DFT results

formula	symmetry	system	experiment	method	remark	formation energy [eV/atom]
NbVCN	P3m1	-	-	PET-OMAD-S (machine-learned potential)	-	-0.8
TeMoO6	P21/m	-	-	rVV10	-	-1.3
NbMo2	P-3m1	-	-	GGA-PBEsol	-	-0.1
Al2B2N3P	P3m1	-	-	PBE+D3(BJ)	-	-0.7
AgInCl4	C2/m	-	-	PET-OMAD-S+D3(BJ) (machine-learned potential)	-	-0.9
Co7Ru	P4/mmm	-	-	LDA	doubtful: it includes the strain energy of another functional's geometry	0.1
cubic TiSrO3	Pm-3m	Pm-3m starting model	formation enthalpy = -397 kcal/mol (perovskite, 298 K)	GGA-PBE	-	-3.2
ordered HTa0.5Nb0.5O3	R3	-	-	GGA-PBEsol	-	-2.1
Ti3V3Al2C4	P-3m1	-	-	LDA	doubtful: it includes the strain energy of another functional's geometry	-0.7
ordered Hf0.25Zr0.75Se2	Pmmm	-	-	GGA-PBEsol	doubtful: it includes the strain energy of another functional's geometry	-1.0
W3AlC2	P63/mmc	-	-	GGA-PBEsol	-	0.1
Au7Pd	Fm-3m	-	-	r²SCAN	-	0.0